First-principles data

NiPtIr2Si4 [Amm2], -3.6% biaxial strain parallel to (010), zero out-of-plane strain by PBEsol → calculated band gap 0.0 eV
GaInSe2 [I222], +1.5% (001) biaxial strain by MS2 → calculated band gap 0.2 eV